Calculated properties

Formula  Symmetry  System  Theory  Substitution energy [eV]
Sr3AlO4F  No. 140  point defect La_Sr (10-fold site), 1 in 12  PBEsol  1.70